{"formula": "monoclinic ZrPbO₄", "sg": "P2/c", "case": "wavelength: 248, thickness: 2000, diameter: 50, bias: 3, gap: HSE06, bands: semilocal", "xc": "a photodiode's simulation (drift-diffusion, with HSE06's gap and AMSET on r²SCAN's bands)", "photodiode f_3dB [GHz]": 3.71, "QE at 248 nm [%]": 100, "bandwidth-efficiency product [GHz]": 3.71, "saturation current density J_sat [A/cm²]": 410.1}
{"formula": "orthorhombic RhNiB(100)", "sg": "Pnma", "case": "spin polarization neglected", "xc": "DFT-r2SCAN", "workfunction [eV]": 5.00}
{"formula": "MgCd2S3", "sg": "Cmc21", "xc": "Boltzmann equation in r²SCAN", "ratio of coherence conductivity κc to total lattice thermal conductivity κL at 300 K (BTE with the r2SCAN functional) [%]": 1.24, "lattice thermal conductivity anisotropy ratio κ_max/κ_min at 300 K (BTE, r2SCAN)": 1.19, "lowest directional κL at 300 K (r2SCAN, phonon BTE) [W m-1 K-1]": 6.34, "mean relative phonon linewidth at 300 K (BTE, r2SCAN) [%]": 1.37, "orientationally averaged κ_lat at 300 K from r2SCAN [W m-1 K-1]": 6.9}
{"formula": "tetragonal Zn₂CdMg₂Te₅", "sg": "I-4m2", "xc": "DD-r²SCANH with spin-orbit coupling", "offset of the lowest direct gap above the band gap computed with DD-r²SCANH [eV]": 0.00}
{"formula": "RbInTe2", "sg": "I4/mcm", "case": "(301) surface", "xc": "DFT-r2SCAN", "surface energy σ [J/m2]": 0.25}
{"formula": "monoclinic InAsTe₃", "sg": "P2₁/c", "xc": "DFT-r2SCAN", "K0 [GPa]": 17}
{"formula": "PaZrTc2", "sg": "Fm-3m", "xc": "DFT-r2SCAN", "ratio of the second-largest to the largest principal plasma energy": 1, "solar absorptance αs (flat surface) [%]": 40, "light transmittance τv of a layer of thickness 200 nm under daylight illumination [%]": 0.00, "localized surface plasmon resonance quality factor −ε1/ε2 at 555 nm": 0.00, "reflectivity at 555 nm [%]": 61, "absolute reflectance anisotropy between polarizations at 555 nm [points]": 0}
{"formula": "tetragonal Fe3B", "sg": "I-4", "xc": "DFT-r2SCAN", "K0 [GPa]": 194}
{"formula": "rhombohedral GaZnPS", "sg": "R3m", "xc": "r²SCANh", "net spin moment [μB per atom]": 0.00}
{"formula": "monoclinic Mg₆TeS₅", "sg": "C2/m", "case": "temperature: 300, mass of: Te, mass: 79.0", "xc": "Boltzmann equation in the hybrid HSE06, with Te's mass set to 79", "⟨κl⟩ (300 K, BTE, HSE06, one element assigned a different mass) [W m-1 K-1]": 2.44, "κL along the highest-κL direction with one element's mass modified (BTE, HSE06, 300 K) [W m-1 K-1]": 2.68, "HSE06 Boltzmann-transport lattice thermal conductivity κl along the poorest-conducting direction at 300 K after mass substitution on one element [W m-1 K-1]": 2.07, "κph along the most conductive direction divided by κph along the least conductive at 300 K (Peierls–Boltzmann equation, HSE06, one element's mass artificially changed)": 1.30, "HSE06-BTE mean phonon thermal conductivity κph at 300 K with no isotope disorder and the mass of one element substituted [W m-1 K-1]": 2.46, "mean relative phonon linewidth at 300 K (BTE, HSE06, one element's mass changed) [%]": 4.26}
{"formula": "trigonal calcium orthogermanate (Ca₂GeO₄)", "sg": "P-3m1", "case": "(11-22) facet", "xc": "DFT-r2SCAN", "surface energy σ [J/m2]": 1.13}
{"formula": "cubic Zr₃ScN", "sg": "Pm-3m", "xc": "DFT-r2SCAN", "⟨ε2^inter⟩ (λ = 800–2500 nm)": 33.8, "volume-normalized absorption cross-section of a small spherical particle in water, averaged over λ = 700–1350 nm [μm² per μm³]": 6.9, "volume-normalized absorption cross-section of a small spherical particle in water, averaged over λ = 400–700 nm [μm² per μm³]": 14.3}
{"formula": "orthorhombic IrNi₃Er₄", "sg": "Pmm2", "xc": "DFT-r2SCAN", "mean atomic volume [Å^3/atom]": 19.5}
{"formula": "CsCuO2", "sg": "Cmcm", "xc": "r²SCAN+U", "shear modulus of elasticity [GPa]": 13, "modulus of elasticity in tension [GPa]": 34}
{"formula": "tetragonal InAuSe₂(101)", "sg": "I-42d", "xc": "DFT-r2SCAN", "surface energy σ [J/m2]": 0.12}
{"formula": "monoclinic NaAs", "sg": "P2₁/c", "xc": "ensemble Monte Carlo (on r²SCAN's valleys corrected by HSE06)", "remark": "with couplings borrowed from higher states", "electron velocity roll-off from the peak field Ep to 2E_p [%]": 15, "maximum of the electron velocity–field curve [10⁷ cm/s]": 0.65, "applied field needed to bring electrons to 90% of their highest drift velocity [kV/cm]": 42, "MC-simulated electron mobility μn along the applied field [cm² V⁻¹ s⁻¹]": 210, "average electron energy at 100 kV/cm [eV]": 0.204, "average electron velocity over the first 50 nm at 100 kV/cm [10⁷ cm/s]": 0.80}
{"formula": "Na3Sn4S8", "sg": "C2/m", "xc": "r²SCAN+rVV10", "plasma frequency along the a axis [eV]": 3.30, "unscreened plasma frequency along b [eV]": 2.37, "intraband plasma frequency for c-axis polarisation [eV]": 3.02, "maximum plasma frequency over all directions [eV]": 3.30}
{"formula": "orthorhombic Ag₅Pd₃(221)", "sg": "Cmmm", "xc": "learned potential, on a structure that it relaxed and DFT didn't", "MLIP adsorption energy of S (MLIP-relaxed structure, no DFT relaxation) [eV]": -1.07}
{"formula": "FeN", "sg": "F-43m", "xc": "DFT-r2SCAN", "ΔHf [eV atom⁻¹]": -0.15}
{"formula": "monoclinic InRh₂As", "sg": "P2₁/c", "xc": "DFT-r2SCAN", "phonon-limited electrical resistivity at 300 K in the lowest-resistivity direction [μΩ cm]": 20.18}
{"formula": "orthorhombic Ga₃Fe₅", "sg": "Cmmm", "xc": "DFT-r2SCAN", "net spin moment [μB per atom]": 1.63}
{"formula": "Cu3Au7", "sg": "C2/m", "xc": "DFT-r2SCAN", "theoretical density [g/cc]": 16.46, "energy above the lowest-energy combination of other phases [meV/atom]": 19, "cohesive energy Ec [eV atom⁻¹]": 3.59, "N(EF) [per eV per atom]": 0.27}
{"formula": "NbAl3", "sg": "Pm-3m", "xc": "r²SCAN+rVV10", "mean atomic volume [Å^3/atom]": 15.6}
{"formula": "CuHg2AlS4", "sg": "I-4", "xc": "Boltzmann equation in the hybrid HSE06", "proportion of κ_lat carried by interband phonon tunnelling at 300 K in HSE06 [%]": 8.50, "κL anisotropy (max/min) at 300 K from the HSE06 phonon BTE": 1.11, "smallest principal value of the HSE06 BTE lattice thermal conductivity tensor at 300 K [W m-1 K-1]": 1.26, "mean fractional phonon linewidth ⟨Γ/ω⟩ at T = 300 K from HSE06 [%]": 4.5, "orientationally averaged κph at T = 300 K from the BTE with HSE06 force constants [W m-1 K-1]": 1.35}